First-principles data

Formula, Space group, System, Theory, Remark, Result
breaking of the silicon–silicon bond in SiF3-Si(SiH3)2GeH3 (a molecular model of SiGe) by the F⁻ ion in water, -, "3 further explicit waters, etchant at 1 mol/L, associative path", B3LYP-D4/C-PCM, this method missed its lab check; the vibrations don't confirm a saddle, Gibbs energy rise at 25 °C (between the two points that set ωB97M-V's barrier) 64.1 kJ/mol
amorphous gallium zinc oxide with an atomic Ga:Zn ratio of 1:1, -, "Ga atom (bonded to 4 O; 3.42 Å from the defect) at interstitial H (charge +1; as a hydroxyl; nearest metals Ga at 2.4 Å, Zn at 2.4 Å, Ga at 2.7 Å, Ga at 2.7 Å and Zn at 2.9 Å)", LAK on r²SCAN geometries, such values missed their lab check; a learned potential made the glass; includes a lasting rearrangement of the glass, quadrupole coupling C_Q of ⁷¹Ga 22.6 MHz
first intermediate along the pathway for aqueous Ga–Sb cleavage by H3PO4 in GaSb modeled as the GaCl2(H2O)-SbH2 cluster, -, "3 further explicit waters, etchant at 1 mol/L, a path on which the metal first binds the new group; at this point: with the bond whole and a new group other than water on the metal", B3LYP-D4/C-PCM, -, Ga-Sb distance (bond to the leaving group) 2.623 Å
reaction Ru(C6H6)(tmm)* → Ru(tmm)* + C6H6* on Ru(0001) precovered with 7.5 CO per nm², -, "1.59 nm² cell, tmm: trimethylenemethane", harmonic transition-state theory on rev-vdW-DF2, "this method missed its lab check on clean surfaces' barriers; any barrier to entering the layer is left out; DFT didn't follow the whole path; may be too fast, as any rise to the separated fragments isn't counted", "log10 of the reaction probability per collision from the gas (300 °C, if the layer doesn't block it) 0.0"
gas-phase dissociative electron attachment e⁻ + Y(iPr)Cl2 → Y(iPr)Cl⁻ (rearranged) + Cl, -, -, B2GP-PLYP-D3(BJ)//ωB97X-D3(BJ), not checked against measurements, thermochemical threshold energy at 0 K 4.35 eV
one Cd atom on free-standing monolayer 1H-WS2 with two neighbouring empty S columns, -, -, rev-vdW-DF2 on r²SCAN+rVV10 geometries, not checked against measurements, barrier to pass through the sheet from where it lands 3.18 eV
GeTe, "R3m, No. 160", "polar rhombohedral structure, in compression along [2-1-10], other stresses relaxed", DFT (r2SCAN), not checked against measurements; in r2SCAN an instability sets in before the peak, ideal compressive strength (first peak of the true stress) 16.4 GPa; engineering compressive strain at the peak stress 19 %; ratio of the ideal strength to the Young's modulus 0.253
α-cristobalite SiO2(101) with 4.9 OCH3 per nm², -, "etch step (*O)3Si(OCH3) + HF(g) + H2O(g) → (*O)2SiF(OCH3) + *OH + H2O(g) (HF breaking the Si-O back bond, with H2O as the proton's relay), 1.63 nm² cell", r²SCAN+rVV10, -, "Si-F distance at the transition state (a bond that the reaction forms) 1.85 Å; O-H distance at the transition state (a bond that the reaction forms, shorter of two) 1.06 Å; O-H distance at the transition state (a bond that the reaction forms, longer of two) 1.40 Å; F-H distance at the transition state (a bond that the reaction breaks) 1.43 Å; O-H distance at the transition state (a bond that the reaction breaks) 1.08 Å; Si-O distance at the transition state (a bond that the reaction breaks) 1.73 Å"